DFT results

Task: estimate the r²SCAN-L result for the (101) surface of Mg4AgGa5 [P4/mmm] (8.9 Å film) (remark: doubtful: it includes the strain energy of another functional's geometry).
Answer: surface energy per unit area 0.7 J/m²

Task: estimate the SG4 result for Sc6AlN7 [R-3m, No. 166].
Answer: enthalpy of formation -1.8 eV/atom

Q: What does r²SCAN+SOC give for Au2GeSb (11-20) [R-3m, No. 166] (4.0 Å thick film)?
A: The workfunction is 4.4 eV.

Task: estimate the r²SCAN result for the (001) surface of PdNi2P [Cmcm] (9.7 Å film).
Answer: ⟨d_NN⟩ 2.245 Å, z_max − z_min of the slab's atomic positions 8.667 Å and minimum atomic pair distance r_min 2.146 Å

Task: estimate the r²SCAN result for a Ba_{La} center in LaNiO2 [P4/mmm, No. 123] (1 out of 8).
Answer: electronic density of states near the Fermi level (within about 0.4 eV) 0.104 states/eV per atom and degree of spin polarisation around E_F 57.08 %

Task: estimate the PET-OMAD-S (machine-learned potential) result for MgSc3In2 [P-3m1].
Answer: bulk modulus B_0 63 GPa

Task: estimate the PBEsol result for Ru2PtCuAl2 [Cmmm].
Answer: bulk modulus B_0 224 GPa

Task: estimate the PBEsol result for the (110) surface of Ta2Ru3 [I4/mmm] (6.7 Å film).
Answer: workfunction 4.8 eV

Task: estimate the r²SCAN result for Ti3FeRu5Si3 [Imm2, No. 44].
Answer: bulk modulus B_0 262 GPa

Q: What does HSE06 give for CaBiO2Cl (010) [P21/m, No. 11] (10.2 Å thick film)?
A: The calculated minimum direct band gap is 4.287 eV.

Task: estimate the HSE06 result for Cs3RbBr4F4 [Amm2, No. 38].
Answer: bulk modulus B_0 17 GPa

Task: estimate the PBEsol result for Rh3Pt [P63/mmc, No. 194].
Answer: volume 14 Å³ per atom

Task: estimate the LDA result for a Si_{Ti} center in 1T-titanium diselenide (1 out of 9).
Answer: electronic density of states near the Fermi level (within about 0.4 eV) 0.359 states/eV per atom

Task: estimate the HSE06+D3(BJ) result for a neutral V_{Se} center (3-fold site) in Zr5P2Se4 [C2/m, No. 12] (33 atoms per supercell).
Answer: electronic density of states near the Fermi level (within about 0.4 eV) 0.323 states/eV per atom

Task: estimate the PBEsol result for a Nb_{Ti} center in ScTiIrCo [F-43m, No. 216] (1 out of 8).
Answer: cell length a 6.179 Å, mean dopant–neighbour distance over the 8 closest atoms 2.684 Å and ΔV/V (per-atom volumes) 0.631 %

Task: estimate the PET-MAD-S 1.6 (machine-learned potential) result for Au4In4SnBi3 [Pm, No. 6].
Answer: modulus of rigidity (Hill average) 11.33 GPa, Hill Young's modulus E_H 32.02 GPa, max. Γ phonon freq. (computed cell) 144.0 cm-1, Hill-averaged Poisson ratio 0.413, aggregate compressional wave velocity V_P 2.667 km/s and polycrystalline shear wave velocity 1.025 km/s

Task: estimate the r²SCAN result for a Te_{S} center in NaHS (sodium hydrogen sulfide) [R3m, No. 160] (1 out of 12).
Answer: cell length a 4.488 Å, c 9.078 Å, mean shortest interatomic distance from the doping site 1.661 Å and ΔV/V (per-atom volumes) 3.803 %

Q: What does r²SCAN give for EuOBr (europium oxybromide) [P4/nmm, No. 129]?
A: The electronic density of states near the Fermi level (within about 0.4 eV) is 0.634 states/eV per atom, the degree of spin polarisation around E_F is 96.26 % and the largest local spin magnetic moment μ_spin is 5.924 μB.

Task: estimate the PBEsol result for a neutral V_{Sr} center in SrCa6Mg2 [P4/mmm, No. 123] (36 atoms per supercell).
Answer: electronic density of states near the Fermi level (within about 0.4 eV) 1.143 states/eV per atom

Task: estimate the r²SCAN result for a neutral P vacancy (next to 1 Ga and 3 In) in In5GaP6 [C222] (24-atom cell).
Answer: average outward displacement of the defect's nearest neighbors -0.132 Å and largest displacement of a host atom 0.603 Å

Q: What does r²SCAN give for a neutral V_{Se} center (site 4 of 6) in BaB2SiSe6 [P1, No. 1] (30 atoms per supercell)?
A: The average outward displacement of the defect's nearest neighbors is -0.397 Å and the largest displacement of a host atom is 0.620 Å.

Q: What does r²SCAN give for Cl substituting for S in Mg3SSe2 [Cc] (1 in 6) (remark: doubtful)?
A: The substitution energy is 1.8 eV.

Q: What does PBEsol give for a (10-10) surface slab of La6AlSb2 (approximately 7 Å thick, indexed in the ordered unit cell, with Y on the outermost La sites)?
A: The ⟨d_NN⟩ is 3.085 Å, the geometric thickness (center to center of the outermost atoms) is 5.239 Å and the distance from a substituent to the closest unsubstituted atom of the slab is 3.036 Å.

Task: estimate the r²SCAN result for a neutral V_{N} center (site 2 of 7) in In8N7As [Pm, No. 6] (32 atoms per supercell).
Answer: average outward displacement of the defect's nearest neighbors -0.034 Å and largest displacement of a host atom 0.116 Å

Q: What does HSE06+D3 give for a free-standing 2D crystal of α-zirconium diiodide (2-layer slab)?
A: The electron affinity is 3.6 eV.

Task: estimate the PBEsol result for Rb5AuO2Te [P4/mmm, No. 123].
Answer: enthalpy of formation -1.0 eV/atom

Task: estimate the MN15-L result for Sb4SiSe7S [R3m, No. 160].
Answer: median of the energy distribution of optical transitions 3.707 eV

Task: estimate the rev-vdW-DF2 result for a (10-10) film of Ca2MgRh3 (about 10 Å thick (on the ordered crystal's own axes)).
Answer: workfunction 3.2 eV

Q: What does HSE06 give for InGa3P3Sb [P3m1, No. 156] (remark: doubtful: the gap is so narrow that the bands may be inverted)?
A: The m_e* is 0.18 mₑ.

Task: estimate the PBEsol result for Y substituting for Pt in Pt [I4/mmm] (1 in 36).
Answer: electronic density of states near the Fermi level (within about 0.4 eV) 1.374 states/eV per atom

Task: estimate the r²SCAN result for Na substituting for K in K3B6O10Br [R3m] (1 in 6).
Answer: calculated widest band gap in the vicinity of the Fermi level 5.842 eV and calculated E_LUMO − E_HOMO 5.842 eV

Task: estimate the rVV10 result for a free-standing 2D crystal of ZrW2O8 (zirconium tungstate) [P-3m1, No. 164] (2-layer slab).
Answer: cleavage energy E_cl 0.6 J/m²